Formula, Space group, Functional, net spin moment [μB/atom]
Cu2BeGeSe4, #82, r2SCAN, 0.0
Hf6C5O, #12, r2SCAN, 0.0
LaIrPO, #129, r2SCAN, 0.0
CaCdZn2S4, #121, r2SCAN, 0.0
Ba3Al2Ge3, #63, r2SCAN, 0.0
SrTeO3, P21/c, HSE06, 0.0
Zr2S3, #12, r2SCAN, 0.0
Cs2LiAl3F12, R-3m, r2SCAN, 0.0